First-principles data

gaseous ZrCl4(NMe3), name: tetrachloro(trimethylamine)zirconium | ωB97M-V without VV10//ωB97X-D3(BJ) (remark: not checked against measurements) | mean static electronic polarisability: 21.2 Å^3
gaseous SiH3(CH2SiMe3), name: (trimethylsilylmethyl)silane | ωB97M-V without VV10//ωB97X-D3(BJ) (remark: not checked against measurements) | mean static electronic polarisability: 15.5 Å^3
gaseous CoI(CO), name: carbonyliodocobalt | ωB97M-V without VV10//ωB97X-D3(BJ) (remark: not checked against measurements) | mean static electronic polarisability: 12.4 Å^3
gaseous SnCl2, name: tin dichloride | ωB97M-V without VV10//ωB97X-D3(BJ) (remark: not checked against measurements) | mean static electronic polarisability: 10.4 Å^3
gaseous GeH2(NMe3), name: dihydrido(trimethylamine)germanium | ωB97M-V without VV10//ωB97X-D3(BJ) (remark: not checked against measurements) | mean static electronic polarisability: 13.3 Å^3
gaseous Rh(CO)(NH3), name: ammine(carbonyl)rhodium | ωB97M-V without VV10//ωB97X-D3(BJ) (remark: not checked against measurements) | mean static electronic polarisability: 10.8 Å^3
gaseous MoH(CO)3, name: tricarbonylhydridomolybdenum | ωB97M-V without VV10//ωB97X-D3(BJ) (remark: not checked against measurements) | mean static electronic polarisability: 14.0 Å^3
gaseous Zn(OMe)2, name: dimethoxozinc | ωB97M-V without VV10//ωB97X-D3(BJ) (remark: not checked against measurements) | mean static electronic polarisability: 8.56 Å^3